Simulation summary

Compound	Symmetry	System	Theory	Remark	Nearest Ar–Co separation [Å]	Nearest Ar–Al separation [Å]	Shortest distance from Ar to any Co site of the undistorted host lattice [Å]
cobalt aluminide	Pm-3m	Ar interstitial, ground-state configuration, Ar adjacent to 2 Co and 4 Al	r2SCAN	run without spin, though r2SCAN would give the crystal moments	1.98	2.12	1.52